Calculated properties

Formula  Symmetry  Theory  Remark  Enthalpy of mixing ΔH_mix from the F-43m end members BeSe and BeS [meV per atom]
ordered BeSe0.25S0.75  P-43m  PBE+D4  doubtful: it includes the strain energy of another functional's geometry  12.09